{"compound": "gas-phase reaction ZnMe(dmp) → ZnMe + dmp", "system": "dmp: 3-dimethylaminopropyl", "method": "a collision-limit estimate on ωB97M-V//PBE0-D3(BJ)", "remark": "not checked against measurements", "log10 of an upper bound on the high-pressure rate constant in s⁻¹ (200 °C)": -16.3, "log10 of an upper bound on the high-pressure rate constant in s⁻¹ (300 °C)": -10.0, "log10 of an upper bound on the high-pressure rate constant in s⁻¹ (400 °C)": -5.6}
{"compound": "zinc-blende aluminum arsenide", "system": "interstitial Ti atom (Ti_i), under the most favourable growth conditions for the dopant, Δμ_Ti = -1.11 eV relative to the elemental phase", "method": "r2SCAN with HSE06 band edges", "remark": "a lower state may be missing; an unsure finite-size correction; not checked against measurements", "formation energy with Fermi level at valence band top (charge +4) [eV]": 0.70, "formation energy with Fermi level at valence band top (charge +3) [eV]": 0.69}